Zr3NbCN3 (P4/mmm) was studied in HSE06, where its mean atomic volume equals 11.7 Å3/atom.
monoclinic TiHf$_2$NbO$_8$ (Cm, no. 8) (under uniaxial strain of -2.4% in the [001] direction) was studied in r2SCAN, where its mean atomic volume equals 13.0 Å3/atom.
triclinic C$_{14}$H$_4$Te$_{12}$ (P$\bar{1}$, no. 2) was studied in rVV10, where its mean atomic volume equals 21.0 Å3/atom.
Within r2SCAN, hexagonal Zr$_3$Pd$_2$NiAl$_3$ (P$\bar{6}$2m, no. 189) is found to have a mean atomic volume of 17.1 Å3/atom.